DFT results

Formula, Symmetry, Theory, Conduction-band density-of-states effective mass [mₑ], Conduction band effective density of states Nc at room temperature [per cm³], CB1–CB2 separation within the CBM spin channel [eV], Opposite-spin CB edge relative to the overall CB minimum [eV], Effective mass (holes) [mₑ], Hole DOS effective mass [mₑ]
Tl3VCl7 (thallium vanadium chloride), Cm, r²SCAN+U+rVV10, 2.7, 1.1e+20, 0.11, 1.17, 1.3, 2.7